Computed values

SiO<sub>2</sub>/Si(001) interface at a compressive biaxial strain of 1.5%, Si atom (bonded to 1 H at 1.46 Å, 2 O at 1.62 to 1.76 Å and 1 Si at 2.31 Å; bonded to the added H; 0.2 Å into the Si from the interface) at interstitial H (charge +1; 0.5 Å into the amorphous SiO2 from the interface) in a stack | HSE06 ΔSCF (remark: atoms' shifts narrowly missed their lab check; one small model of the interface; includes a wider rearrangement of the stack; the frozen core made Si's shifts 12% too large in test molecules) | change in the same atom's Si 2p binding energy on introducing the defect 0.69 eV
diamond cubic Si, Ge<sub>Si</sub>–Cu<sub>i</sub>, charge +1, atom: Si with 3 Si at 2.35 to 2.39 Å, 1 Cu at 2.44 Å and 1 Ge at 2.44 Å, 2.4 Å from the defect | PBEsol ΔSCF on r2SCAN geometries (remark: such values missed their lab check; one k-point can split like atoms by about 0.3 eV; the frozen core may make Si's shifts 10 to 20% too large) | Si 2p core-level binding energy shift from the defect-free crystal 0.48 eV